Calculations on Sr3EuRhO6 in R-3c, no. 167 with r²SCAN yield a cell volume per atom of 14.4 Å3/atom. With r²SCAN+U, we obtain for Mg2VO4 in I41/amd, no. 141 a modulus of rigidity of 54 GPa and a Young's modulus of elasticity of 146 GPa. With r²SCAN, we obtain for Ho4Sb3 in I-43d, no. 220 an E_form of -1.15 eV atom⁻¹. With r²SCAN, we obtain for the SrCu9Si4(213) surface in I4/mcm, no. 140 a γ_surf of 1.54 J m⁻². With r²SCAN+rVV10, we obtain for ordered Mg0.5Zn0.5O in Pmc21, no. 26 a modulus of rigidity of 45 GPa and a Young's modulus of elasticity of 121 GPa. Calculations on the (001) surface of NaHf3Te6 in C2/m with r²SCAN+rVV10 yield an electron work function of 2.94 eV. With HSE, we obtain for AgHg2GaTe4 in I-42m, no. 121 a magnetization M of 0.00 Bohr magnetons per atom. With r²SCAN+rVV10, we obtain for PrCuGe2 in Cmcm, no. 63 (remark: 4f moments left out) a magnetization M of 0.00 Bohr magnetons per atom. Calculations on Mg2GeSiP4 in I-4 with HSE yield a calculated min. direct gap of 2.10 eV and a calculated energy gap including spin-orbit interaction of 2.10 eV. With r²SCAN, we obtain for Ca2Co3O8 in C2/m, no. 12 (remark: the magnetic order is undecided) a magnetization M of 0.23 Bohr magnetons per atom. With r²SCAN, we obtain for Hf2GaGe in P21/m, no. 11 a bulk elastic modulus of 138 GPa. Calculations on Y6Ga3O2 in I4/mmm, no. 139 with r²SCAN+rVV10 yield an E_form of -1.56 eV atom⁻¹. Calculations on CdSnGeAsP in P1, no. 1 with r²SCAN+rVV10 yield an E_form of -0.10 eV atom⁻¹. Calculations on La2ZnTiO6 in P21/c with r²SCAN, of the electrons alone, at long wavelengths yield a birefringence magnitude of 0.031 and a real part of the refractive index of 2.265. With r²SCAN, we obtain for a neutral vacant nitrogen site (Va_N) in Zr2CdN in P63/mmc, no. 194 (N-rich regime) an E_form of 4.56 eV. As measured, WP2 (Cmc21) has a density of 9.17 g/cm³ (MoP2 type). With r²SCAN, we obtain for orthorhombic WP2 a density of 9.21 g/cc, a signed distance to the hull of all other phases (positive above) of 15 meV atom⁻¹, a cohesive energy (E_coh) of 5.32 eV atom⁻¹ and a total DOS at the Fermi energy of 0.18 per eV per atom. With r²SCAN, we obtain for Pr3GaO6 in Cmc21 a density of 6.38 g/cc and a signed distance to the hull of all other phases (positive above) of -18 meV atom⁻¹. Calculations on the GaTi3N2(10-12) surface in P63/mmc, no. 194 with r²SCAN yield a γ_surf of 1.97 J m⁻². With r²SCAN, we obtain for YFe2Co2B in Cmmm, no. 65 an E_form of -0.19 eV atom⁻¹. Experiment gives Nb4AlC3 (P63/mmc) a shear modulus of 127 GPa (413 MAX phase) and a Young's modulus of 306 GPa (413 MAX phase). Calculations on Nb4AlC3 MAX phase with r²SCAN+rVV10 yield a modulus of rigidity of 156 GPa and a Young's modulus of elasticity of 382 GPa. With HSE, we obtain for Ca2ZrO4 in Pbam, no. 55 a calculated min. direct gap of 5.47 eV and a calculated energy gap including spin-orbit interaction of 5.46 eV. Calculations on Te2O3F2 in P-1, no. 2 with G0W0 with the Bethe-Salpeter equation (from r²SCAN) yield a lowest direct exciton energy (G0W0+BSE) of 4.86 eV and a calculated Eb of the optical-gap exciton of 0.68 eV. Calculations on V5Te8 in C2/m, no. 12 with r²SCAN+rVV10 yield a magnetization M of 0.00 Bohr magnetons per atom. With r²SCAN, we obtain for Ru5CuAl6 in Immm, no. 71 a bulk elastic modulus of 204 GPa.